{"formula": "otherwise H-passivated Si(001)-(2×1) surface", "case": "band of the symmetric Si-H stretch of SiH3 bonded to Ge (2 modes per cell) at the reacting site after the step Si2H6(g) → SiH3* + SiH3* (at the two atoms of one dimer (bare Ge and bare Ge)), A_cell = 2.4 nm²", "xc": "rev-vdW-DF2", "remark": "the product may have lower forms", "intensity-weighted mean harmonic frequency [cm-1]": 2129}
{"formula": "amorphous SiO2 surface model (OH coverage = 4.1 nm⁻²)", "case": "band of the antisymmetric Si-O stretch of O bonded to two Si (one mode per cell) at the reacting site after the step O-H* + SiMe3Cl → O-SiMe3* + HCl, A_cell = 1.5 nm²", "xc": "r2SCAN+rVV10", "remark": "such values missed their lab check in r2SCAN+rVV10; one small patch, and a learned potential made the glass; the product may have lower forms", "harm. freq. [cm-1]": 1129, "harmonic band position after H → D exchange [cm-1]": 1129}
{"formula": "β-silicon nitride", "sg": "No. 176", "case": "Mg_{Si}, charge -1, Cs symmetry, local vibrational mode: the 2nd highest of 3, mostly of atoms other than the defect's Mg", "xc": "r²SCAN", "harm. freq. [cm-1]": 1195}